crystal	symmetry	system	method	remark	result
Rb2MnP2S6	P21/c	T = 300 K	r2SCAN+rVV10	-	a-axis lattice thermal conductivity 1.1 W/m-K; κL along b 0.43 W/m-K; lattice part of the thermal conductivity along c 0.62 W/m-K
CaSeO4	Cmce	at 600 K	r2SCAN	-	lattice thermal conductivity (kL) 2.0 W/m-K; lattice thermal conductivity without isotope scattering 2.0 W/m-K; lattice contribution to the thermal conductivity with 100 nm grains 1.8 W/m-K; lattice thermal diffusivity αL 0.73 mm²/s; isochoric heat capacity Cv 2.72 MJ/(m³ K); heat-capacity-weighted relative anharmonic linewidth (% of phonon frequency) 6.0
La2HfO5	Pnma	T = 300 K	r2SCAN	-	lattice thermal conductivity (kL) 1.8 W/m-K; lattice thermal conductivity without isotope scattering 1.8 W/m-K; lattice contribution to the thermal conductivity with 100 nm grains 1.4 W/m-K; lattice thermal diffusivity αL 0.80 mm²/s; isochoric heat capacity Cv 2.21 MJ/(m³ K); heat-capacity-weighted relative anharmonic linewidth (% of phonon frequency) 6.9
Ba4TeSeI2	P2/m	T = 300 K	r2SCAN+rVV10	metallic, and in good metals electrons carry most of the heat; the lattice part leaves out scattering by electrons, so may be too high	lattice thermal conductivity (kL) 5.8 W/m-K; lattice thermal conductivity without isotope scattering 5.8 W/m-K; lattice contribution to the thermal conductivity with 100 nm grains 4.3 W/m-K; lattice thermal diffusivity αL 5.7 mm²/s; isochoric heat capacity Cv 1.01 MJ/(m³ K); heat-capacity-weighted relative anharmonic linewidth (% of phonon frequency) 1.2
LaRh2O6	P-31m	T = 300 K	r2SCAN	-	a-axis lattice thermal conductivity 6.6 W/m-K; κL along b 6.6 W/m-K; lattice part of the thermal conductivity along c 4.4 W/m-K
MgNiW2O8	P1	T = 600 K	r2SCAN+U	-	a-axis lattice thermal conductivity 3.1 W/m-K; κL along b 2.9 W/m-K; lattice part of the thermal conductivity along c 2.2 W/m-K
O3-type NaCrS2	R-3m	at 300 K	r2SCAN	-	a-axis lattice thermal conductivity 12 W/m-K; κL along b 12 W/m-K; lattice part of the thermal conductivity along c 4.0 W/m-K
Sc6WO12	R-3	T = 300 K	r2SCAN	-	lattice thermal conductivity (kL) 6.0 W/m-K; lattice thermal conductivity without isotope scattering 6.0 W/m-K; lattice contribution to the thermal conductivity with 100 nm grains 4.1 W/m-K; lattice thermal diffusivity αL 2.2 mm²/s; isochoric heat capacity Cv 2.75 MJ/(m³ K); heat-capacity-weighted relative anharmonic linewidth (% of phonon frequency) 2.6